Simulation summary

Formula & Space group & Theory & Remark & Bulk over shear modulus & Longitudinal sound speed [km/s] & Transverse sound speed [km/s] & Mean sound speed [km/s] & Debye temperature [K] & Minimum lattice thermal conductivity [W/(m K)] \\
\hline
CaAlGe & P63/mmc & r2SCAN & metallic, and in good metals electrons carry most of the heat & 1.37 & 5.57 & 3.39 & 3.74 & 395 & 0.86 \\
α-V5As3 & - & r2SCAN & metallic, and in good metals electrons carry most of the heat & 1.28 & 5.75 & 3.56 & 3.93 & 487 & 1.2 \\
C6H17NO2P2 & P-1 & r2SCAN+rVV10 & - & 2.05 & 4.06 & 2.21 & 2.46 & 363 & 1.2 \\
ZnCrF6 & R-3 & r2SCAN+U & - & 1.06 & 4.27 & 2.76 & 3.03 & 395 & 1.0 \\
SmMg2H7 & P41212 & r2SCAN & - & 1.46 & 5.93 & 3.55 & 3.93 & 563 & 1.7 \\
Ca4Ru6O19 & I23 & r2SCAN & - & 2.83 & 5.72 & 2.80 & 3.15 & 400 & 1.1 \\
HfZrNi2Pd2In2 & P-4m2 & r2SCAN & metallic, and in good metals electrons carry most of the heat & 3.45 & 4.55 & 2.08 & 2.35 & 274 & 0.75 \\
Hf6CoGa2 & P-62m & r2SCAN & metallic, and in good metals electrons carry most of the heat & 1.88 & 4.21 & 2.35 & 2.61 & 291 & 0.69 \\